amorphous-phase Ga2O3, hydroxyl's O at interstitial H (charge -1; with two electrons trapped on metals) by LAK ΔSCF on r²SCAN geometries (remark: a learned potential made the glass; without the cell's charged background, about 0.2 eV higher per unit of positive charge; some sites may ionize in a larger cell; most sites include a lasting rearrangement of the glass) → mean shift in O 1s core-electron binding energy (ΔCEBE) across 34 sites, measured from the oxygen average in the defect-free film 0.82 eV, Eb(O 1s, lowest of 34 sites) − Eb(O 1s, defect-free film mean) -0.07 eV, O 1s chemical shift with respect to the average O 1s binding energy in the defect-free film, highest of 34 sites 2.06 eV, average O 1s chemical shift for oxygen bonded to 2 Ga (29 sites, relative to the mean oxygen binding energy in the defect-free film) 0.88 eV, average O 1s chemical shift for oxygen bonded to 3 Ga (3 sites, relative to the mean oxygen binding energy in the defect-free film) 0.61 eV
BN (boron nitride) [F-43m], Ni on the B site, spin magnetic moments of 2 and 3 μB in charge states +1 and 0, respectively by HSE06 (remark: the carrier changes its orbital on the way; from an extrapolated curve; such barriers missed their lab check, and real ones can be far lower) → Eb,p (classical, CC diagram, q = 0 before capture) 0.02 eV
GaN (gallium nitride) [P63mc], interstitial O at the perfect basal screw dislocation, Burgers vector 1/3⟨11-20⟩, line along ⟨11-20⟩, core structure: shuffle set, in the middle of a six-membered ring, one defect per 12.7 Å of line by HSE06 on r²SCAN geometries (remark: not checked against measurements) → equilibrium charge state q at the dislocation core for EF = E_VBM + Eg/2 0.00 e, thermodynamically stable defect charge state in bulk, midgap Fermi level 0.00 e, (+2/+1) transition level above the bulk valence band maximum for the defect at the dislocation core 0.37 eV, (+1/0) transition level above the bulk valence band maximum for the defect at the dislocation core 1.41 eV, Fermi level above the bulk VBM at which the defect in the bulk changes between charge states +2 and 0 1.51 eV, Fermi level above the bulk VBM at which the defect in the bulk changes between charge states 0 and -2 2.82 eV
zinc-blende InP [F-43m], Cd on In's site next to P on In's site, charge +1, Cs symmetry, atom: the defect's P, with 4 P as neighbours by r²SCAN (remark: further local modes may be missing) → maximum eigenvalue of the atom's 3×3 on-site Hessian block (all other atoms frozen) 12.5 eV/Å², self-force constant along the middle principal axis with the rest of the lattice frozen 11.4 eV/Å², on-site IFC (softest axis, other atoms fixed) 11.3 eV/Å²
B diffusion along the coincidence interface of Cu(111) with β-Si3N4(0001), matched at 9:1 surface cells, rotated by 0°, Si3N4 strained by -0.3% and -0.3% by r²SCAN (remark: this method missed its lab check; an idealized interface; a path might leave an antisite behind) → Em of interstitial B along [-101] 1.17 eV, Em of interstitial B along [1-21] 1.17 eV
a shorted capacitor of wurtzite Al0.86B0.14N (0001) between Ta(111) electrodes, 8 cation planes thick, ordered alloy with zigzag chains of the rarer cation, bcc Ta strained to fit the film, single domain, at the interface that the polarization points toward by r²SCAN+rVV10 (remark: not checked against measurements; an electrode reconstructed; an interface reacted) → interface distance d from the film's terminal cations to the electrode's first atomic layer 2.01 Å, out-of-plane buckling of the electrode's atomic layer adjacent to the film 0.04 Å, Bader charge per unit area of the electrode half nearer the interface -0.91 e/nm², Bader atomic charge averaged over the film's outermost N atoms -2.37 e, z(outermost N) − z(outermost cations) in the film (z pointing outward) -0.24 Å
AlH(CH3)2* dissociation to AlH(CH3)* and CH3* on the Al-terminated Al3Ti(110) surface at a precoverage of 10.0 Cl nm⁻², 1.4 nm² surface supercell by optB88-vdW//rev-vdW-DF2 (remark: this method puts whole depositions too far uphill; the surface itself rearranges; an adsorbed state may be short-lived; the layer rearranges into a lower form than its reference; the layer has a lower arrangement that the search missed; may include a further rebuilding of the surface) → reaction energy with each species adsorbed separately 1.04 eV
reaction Ir(MeCp)(chd)* → Ir(chd)* + (MeCp)* on Ir(211), chd: 1,3-cyclohexadiene by harmonic transition-state theory on optB88-vdW//rev-vdW-DF2 (remark: the same calculation in rev-vdW-DF2 missed its lab check on barriers; an adsorbate's ring lies on the surface, and has nearly left its metal) → lg(k_fwd/s⁻¹) at 200 °C 3.5, lg(k_fwd/s⁻¹) at 300 °C 5.1, lg(k_fwd/s⁻¹) at 400 °C 6.3
H-Ge(110) with one Ge-H bond on each topmost Ge atom, recoil ejection of H from the surface, single recoil event of 3.397 eV, outermost H knocked outward at 0° to the surface normal, 1 H-Ge bond to the substrate, 1.36 nm² supercell at 0 K by r²SCAN molecular dynamics → E_kin,⊥ of the H atom at 2.21 fs 2.51 eV, E_kin,⊥ of the H atom at 4.99 fs 1.27 eV, E_kin,⊥ of the H atom at 8.91 fs 0.58 eV, E_kin,⊥ of the H atom at 14.12 fs 0.31 eV
monoclinic ZrO2 [P21/c], Ge on Zr's site next to a vacancy of O, charge +1, spin 1/2, on the O site with 3 Zr at a mean 2.09 Å, about C1 symmetry, nucleus: O with 1 Ge at 1.82 Å and 2 Zr at 2.07 to 2.18 Å, 1.82 Å from the atom with the most spin by HSE06 (remark: this charge is never the stable one) → Np↑ − Np↓ in the atom's PAW sphere 0.057 electrons
NbSi2 (niobium disilicide) [P6222], dissolved Mn, rich limits from the elemental reference phases or the onset of spontaneous vacancy formation, neglecting secondary compound phases by RPBE on r²SCAN geometries (remark: not checked against measurements) → equilibrium interstitial diffusion activation energy Q in the Nb-rich limit, measured from its lowest-energy site 3.22 eV, equilibrium interstitial diffusion activation energy Q in the Si-rich limit, measured from its lowest-energy site 3.83 eV
decomposition of chemisorbed or physisorbed CHCHCC to surface-bound CCHCC and H on Al/Ru-terminated RuAl(110) by optB88-vdW//rev-vdW-DF2 (remark: not checked against measurements) → reaction energy with each species adsorbed separately 0.15 eV